{"compound": "ScAlGe", "system": "(100) film, about 8 Å thick (on the ordered crystal's own axes)", "method": "r2SCAN", "density of states within about 0.2 eV of the Fermi level [states/eV per atom]": 0.444}
{"compound": "Ba2BiSbO6", "space_group": "C2/m", "method": "OFR2", "remark": "doubtful: it includes the strain energy of another functional's geometry", "energy of mixing from BaBiO3 and BaSbO3 in the P-1 structure [meV/atom]": -119.9}
{"compound": "Au2GeSb", "space_group": "Pmmn, orthorhombic", "method": "HSE06", "remark": "doubtful: it includes the strain energy of another functional's geometry", "formation energy [eV/atom]": 0.1}
{"compound": "Co-Pd-Ni compound CoPdNi4", "space_group": "Cmmm, orthorhombic", "method": "r2SCAN", "remark": "doubtful: the cell isn't fully relaxed", "density of states within about 0.4 eV of the Fermi level [states/eV per atom]": 1.075, "spin polarisation near the Fermi level [%]": -74.78, "largest spin moment on one atom [μB]": 2.114}
{"compound": "W-Ru compound WRu2", "space_group": "I4_1/amd, tetragonal", "system": "(001) face, 11.7 Å thick film", "method": "r2SCAN", "mean distance to the nearest neighbour [Å]": 2.644, "distance between the film's outermost nuclei [Å]": 9.783, "shortest distance between two atoms [Å]": 2.584}
{"compound": "iridium zinc boride Ir2Zn2B", "space_group": "P4/mbm, tetragonal", "system": "(100) face, 11.3 Å thick film", "method": "r2SCAN", "mean distance to the nearest neighbour [Å]": 2.237, "distance between the film's outermost nuclei [Å]": 10.41, "shortest distance between two atoms [Å]": 2.005}
{"compound": "lanthanum palladium germanide La2Pd2Ge", "system": "(100)-cut slab, with a thickness of about 11 Å, orientation given in the ordered crystal's own axes", "method": "HSE06", "calculated band gap [eV]": 0.0}
{"compound": "ZnGa4GeN6", "space_group": "Cm, monoclinic", "method": "QSGW", "calculated widest gap near the Fermi level [eV]": 3.322, "calculated gap between filled and empty levels [eV]": 3.322}
{"compound": "Ni-Sn compound Ni2Sn", "space_group": "P6_3/mmc, hexagonal", "method": "PBEsol", "elastic constant C33 [GPa]": 310.4, "elastic constant C44 [GPa]": 29.86, "Poisson's ratio (Hill average)": 0.384, "longitudinal speed of sound in a polycrystal [km/s]": 4.833, "transverse speed of sound in a polycrystal [km/s]": 2.096, "elastic Debye temperature [K]": 296.4}
{"compound": "Mo-Ag compound Mo6Ag", "space_group": "Fmmm, orthorhombic", "system": "(100) face, 7.8 Å thick film", "method": "AM05", "work function [eV]": 3.5}
{"compound": "stannite-type CZTS", "system": "point defect Ag_Cu, sublattice concentration 1/10", "method": "HSEsol", "calculated widest gap near the Fermi level [eV]": 1.069, "calculated gap between filled and empty levels [eV]": 1.069}
{"compound": "Fe-Al compound Fe2Al", "space_group": "I4_1/amd, tetragonal", "system": "(110) face, 7.6 Å thick film", "method": "PBEsol", "surface energy [J/m2]": 2.5}
{"compound": "TaRh2", "space_group": "Cmmm", "system": "(010) surface, 11.9 Å film", "method": "MVS", "work function [eV]": 4.7}
{"compound": "Ti-Ni-Al compound Ti5Ni6Al", "space_group": "Immm, orthorhombic", "system": "(001) face, 6.0 Å thick film", "method": "PBEsol", "surface energy [J/m2]": 2.1}
{"compound": "Mo-Pt-Cu compound MoPt3Cu2", "space_group": "P4/mmm, tetragonal", "method": "r2SCAN", "density of states within about 0.4 eV of the Fermi level [states/eV per atom]": 0.624}
{"compound": "ScTiGe4", "space_group": "Amm2", "system": "(010) surface, 3.7 Å film", "method": "PBEsol", "surface energy [J/m2]": 1.5}
{"compound": "zirconium cobalt silicide ZrCoSi", "space_group": "Pnma, orthorhombic", "method": "r2SCAN", "calculated band gap [eV]": 0.0}
{"compound": "MgCd2STe2", "space_group": "Immm, orthorhombic", "method": "PBEsol", "density of states within about 0.4 eV of the Fermi level [states/eV per atom]": 0.255, "shear modulus (Hill average) [GPa]": 27.84, "Young's modulus (Hill average) [GPa]": 72.41, "Poisson's ratio (Hill average)": 0.301, "longitudinal speed of sound in a polycrystal [km/s]": 3.995, "transverse speed of sound in a polycrystal [km/s]": 2.133}
{"compound": "ScBi4SbTe9", "space_group": "Cm, monoclinic", "system": "2D sheet, 2-layer stack", "method": "rVV10", "remark": "doubtful", "ionization potential [eV]": 5.5}
{"compound": "Ag4Cu", "space_group": "C2/m", "system": "neutral Ag vacancy, 30-atom cell", "method": "PBEsol", "remark": "doubtful: it relaxed to a cell whose proportions differ from the given one's by over 8%", "density of states within about 0.4 eV of the Fermi level [states/eV per atom]": 0.272}
{"compound": "Ti-Pd-Ni-Sn compound TiPdNiSn", "space_group": "F-43m, cubic", "system": "point defect Va_Pd[0], supercell of 32 atoms", "method": "HSE06", "density of states within about 0.4 eV of the Fermi level [states/eV per atom]": 0.414}
{"compound": "FeSeS", "space_group": "P21/c", "system": "neutral S interstitial, 24-atom cell", "method": "HSE06", "largest shift of a host atom [Å]": 0.488}
{"compound": "zinc-blende CdTe", "space_group": "F-43m", "system": "Ta substituting for Cd, 1 in 16", "method": "r²SCAN+D3(BJ)-ATM", "remark": "doubtful: the moment doesn't fit the electron count, so bands are partly filled on this k-mesh", "net spin moment of the cell [μB]": 2.75, "largest spin moment on one atom [μB]": 1.548}
{"compound": "Sc-Ni-Ag compound ScNi2Ag", "space_group": "P4/mmm, tetragonal", "method": "sX-LDA", "density of states within about 0.4 eV of the Fermi level [states/eV per atom]": 0.349}
{"compound": "CrAl3", "system": "(0001) film, about 9 Å thick, with In for the outermost Al", "method": "LDA", "density of states within about 0.2 eV of the Fermi level [states/eV per atom]": 0.569, "spin polarisation near the Fermi level [%]": -6.30, "largest spin moment on one atom [μB]": 2.093}
{"compound": "titanium oxide Ti5O2", "space_group": "C2/c, monoclinic", "system": "(001) face, 13.4 Å thick film", "method": "HSE06", "density of states within about 0.2 eV of the Fermi level [states/eV per atom]": 0.367}
{"compound": "Sr2Sc4S5O3", "space_group": "Amm2, orthorhombic", "method": "rMS-RPBEl", "remark": "doubtful: it includes the strain energy of another functional's geometry", "energy of mixing from SrSc2O4 and SrSc2S4 in the Cmcm structure [meV/atom]": 121.9}
{"compound": "Hf-Fe-Ga compound HfFe6Ga6", "space_group": "Immm, orthorhombic", "system": "point defect Hf_Ga[0] (site 1 of 3), 26-atom supercell, referenced to the pure elements", "method": "HSE06", "remark": "doubtful: it includes the strain energy of another functional's geometry", "formation energy [eV]": 0.0}
{"compound": "YTaGe", "space_group": "P4/nmm", "system": "(100) surface, 10.0 Å film", "method": "r²SCAN+SOC", "work function [eV]": 3.8}
{"compound": "La-Ru-Ni compound La2Ru3Ni", "space_group": "R-3m, rhombohedral", "method": "PBEsol+DMFT", "largest lasting moment of a d shell in the paramagnet [μB]": 0.172, "largest instantaneous moment of a d shell [μB]": 1.563, "mass enhancement of the quasiparticles": 1.252}
{"compound": "(11-20) MnPbTeO6 surface", "space_group": "P312, trigonal", "system": "5.1 Å thick film", "method": "r²SCAN+rVV10", "remark": "not the ground state", "electron affinity [eV]": 5.2}
{"compound": "strontium tantalum niobium oxide SrTa2Nb2O6", "space_group": "P4/mmm, tetragonal", "system": "point defect Va_O[0] (2-fold site), supercell of 33 atoms", "method": "r²SCAN-L", "density of states within about 0.4 eV of the Fermi level [states/eV per atom]": 0.287}